Computed values

| Compound | Symmetry | System | Method | Remark | Result | expt. |
|---|---|---|---|---|---|---|
| Ba2NbO6Zr | Pmma | 2/2 superlattice | SCAN+rVV10 | - | volume 14.2 Å³/atom | - |
| AlCrV2 | P42/mmc | - | r2SCAN | - | density 5.777 g/cm³; mean distance to the nearest neighbour 2.376 Å; lattice constant a 4.662 Å; lattice constant c 4.784 Å; mean distance from Cr to its 14 nearest neighbours 2.719 Å | - |
| Co2CuMo4Ni | Pmm2 | 1/1 superlattice | PBEsol | - | energy of formation 0.05 eV/atom | - |
| AuRhSr4 | Pmmn | 2/2 superlattice | r2SCAN | - | density of states within about 0.4 eV of the Fermi level 0.391 states/eV per atom | - |
| GePdPtSiZr | C222 | 1/1 superlattice | r2SCAN | - | density 9.907 g/cm³; mean distance to the nearest neighbour 2.511 Å; lattice constant a 5.655 Å; lattice constant b 10.25 Å; lattice constant c 5.709 Å; mean distance from Si to its 5 nearest neighbours 2.405 Å | - |
| CdOSc2 | R-3m | - | HISS | - | density of states within about 0.4 eV of the Fermi level 0.416 states/eV per atom | - |
| Ca2GeO6Si | R-3m | 2/2 superlattice | r2SCAN | - | energy of formation -2.75 eV/atom | - |
| NaRhSe2 | R-3m | - | PBEsol | doubtful | static permittivity 18.9 | - |
| AuCu2GaS2Se2 | Fmm2 | 1/1 superlattice | PBEsol+DMFT | - | largest lasting moment of a d shell in the paramagnet 0.015 μB; largest instantaneous moment of a d shell 0.391 μB; mass enhancement of the quasiparticles 1.005 | - |
| GeNbPt | Pnma | - | PBEsol | - | density of states within about 0.4 eV of the Fermi level 0.636 states/eV per atom | - |
| GeO4SiV2 | R-3m | 2/2 superlattice | r2SCAN | - | calculated band gap 0.00 eV | - |
| CaHMnSb | P4/nmm | - | PBEsol+DMFT | not the ground state | largest lasting moment of a d shell in the paramagnet 2.994 μB; largest instantaneous moment of a d shell 3.280 μB | - |
| LaRuGe | P4/nmm | - | MACE-MPA-0 (machine-learned potential) | - | energy of formation -0.71 eV/atom | - |
| CoFeSi2Y | I-4m2 | - | PBEsol | - | volume 14.4 Å³/atom | - |
| Br4Li2Mn | Cmmm | - | PBEsol+SOC | - | largest spin moment on one atom 4.389 μB; largest orbital moment on one atom, in size 0.011 μB | - |
| Cd2NSc | R-3m | - | PET-MAD-S 1.6 (machine-learned potential) | - | shear modulus (Hill average) 33.42 GPa; Young's modulus (Hill average) 88.35 GPa; elastic constant C11 130.8 GPa; elastic constant C12 46.38 GPa; elastic constant C13 63.08 GPa; elastic constant C33 140.6 GPa | - |
| SiP | - | sheet, two layers, turned 180°, P over Si | HSEsol | - | calculated band gap 1.57 eV | - |
| AgAlCuFeS4 | P2 | 2/2 superlattice | r2SCAN | not the ground state | largest spin moment on one atom 3.626 μB | - |
| Cl6CuInKRb | R-3m | 2/2 superlattice | PBEsol | - | volume 24.8 Å³/atom | - |
| Cu2O2Sr | I41/amd | - | vdW-DF2 | - | volume 16.2 Å³/atom | - |
| BiNbO4 (bismuth niobate) | P2/c | - | r2SCAN | - | mean electron mass 1.25 m_e | - |
| Au2BaGa2 | P4/nmm | - | r2SCAN | - | volume 22.8 Å³/atom | - |
| GeNi2SiTi | I4mm | 1/1 superlattice | RPA@r²SCAN | - | energy of formation -0.44 eV/atom | - |
| HgSe2Sn | - | freestanding sheet, bilayer, 180° twist, Se on top of Sn | EV93 | doubtful | ionization energy 3.65 eV | - |
| CaFe2Ni3 | P6/mmm | - | TPSS | - | density of states within about 0.4 eV of the Fermi level 0.717 states/eV per atom; spin polarisation near the Fermi level -59.21 %; largest spin moment on one atom 2.771 μB | - |
| Fe2B | I4/mcm | - | PBEsol | - | calculated band gap 0.00 eV | band gap 0 eV (a metal, no gap) |
| GeS2Se2Si | P1 | 1/1 superlattice | r²SCAN+D3(BJ) | - | mean electron mass 0.88 m_e | - |
| SrRh2B2 | Fddd | - | r2SCAN | - | density of states within about 0.4 eV of the Fermi level 0.222 states/eV per atom | - |
| At2Pb | - | freestanding sheet, double layer, interlayer rotation 180°, At–At eclipsed across the interface | r²SCAN+rVV10 | - | ionization energy 5.94 eV | - |
| As4CdZn | P2221 | 2/2 superlattice | PBEsol | - | bulk modulus 50 GPa | - |
| GeIr4Si | P21/c | 2/2 superlattice | r2SCAN | - | energy of formation -0.30 eV/atom | - |
| BCRu2Y4Zn2 | P4/mmm | 1/1 superlattice | HISS | - | density of states within about 0.4 eV of the Fermi level 0.369 states/eV per atom | - |